Simulation summary

According to optB88-vdW, HfZrGe2O8 (space group Cm) (under 10 GPa) has a volume of 11.9 Å³ per atom.